DFT results

[r2SCAN+rVV10] substrate-free Hf0.5Zr0.5O2 film with a thickness of 8 cation layers, cut parallel to the (011) plane of the polar Pca21 crystal, polar axis c, Hf and Zr in alternate planes, at -1.5% biaxial strain, bare (remark: not checked against measurements; it may have no barrier to the lower form; only metastable): mean metal–ligand bond distance ⟨d⟩ in metal layer 1 numbered from the positive polar face = 2.067 Å, mean metal–ligand bond distance ⟨d⟩ in metal layer 2 numbered from the positive polar face = 2.132 Å, mean metal–ligand bond distance ⟨d⟩ in metal layer 3 numbered from the positive polar face = 2.116 Å, mean metal–ligand bond distance ⟨d⟩ in metal layer 4 numbered from the positive polar face = 2.108 Å, mean metal–ligand bond distance ⟨d⟩ in metal layer 5 numbered from the positive polar face = 2.109 Å, mean metal–ligand bond distance ⟨d⟩ in metal layer 6 numbered from the positive polar face = 2.122 Å